Simulation summary

r²SCAN predicts that a two-dimensional crystal of Hf4P2TeSe3Cl2 (remark: doubtful) has an EA of 4.9 eV. rSCAN predicts that a two-dimensional crystal of WPCl (remark: doubtful) has an EA of 5.7 eV. PBEsol gives a two-dimensional crystal of Bi3SbTe6 (in-plane εxx = εyy = +0.8%) an EA of 4.5 eV. HSE06 gives a two-dimensional crystal of WSeTe (remark: doubtful) an EA of 3.7 eV. r²SCAN gives a two-dimensional crystal of Ga2TeSe (remark: doubtful) an EA of 3.7 eV. LAK predicts that a two-dimensional crystal of GeSSe (in-plane εxx = εyy = +3%) (remark: doubtful) has an EA of 6.0 eV. LDA predicts that a two-dimensional crystal of GeBi2STe3 (remark: doubtful) has an EA of 5.2 eV. PBE+D3(BJ) gives a sheet of In6Se5S (-1% uniaxial strain along a shortest lattice vector) (remark: doubtful) an EA of 4.2 eV. r²SCAN predicts that a two-dimensional crystal of platinum thallium bismuth bromide (Pt4Tl2Bi3Br3) (remark: doubtful) has an EA of 3.7 eV. SCAN predicts that a sheet of TiPt2S2Se4 (+2% uniaxial strain along a shortest lattice vector) (remark: doubtful) has an EA of 4.9 eV. r2SCAN+SOC gives a sheet of Mo2Te3S (+1.2% biaxial strain in its plane) (remark: doubtful) an EA of 3.9 eV. WC gives a two-dimensional crystal of Sc2BiSbSe4Te2 (in-plane εxx = εyy = +2%) (remark: doubtful) an EA of 3.4 eV. HSE06 gives a sheet of NiPO3 (on the lattice of TiPO3) an EA of 4.4 eV. HSE06 predicts that a sheet of BiScSTe2 (remark: doubtful) has an EA of 4.9 eV. PBEsol gives a two-dimensional crystal of Sn2GeCdO4 (using the Sn2GeZnO4 cell parameters) (remark: doubtful) an EA of 3.1 eV. r²SCAN gives a two-dimensional crystal of Hf2Sn2S3Se5 an EA of 5.1 eV.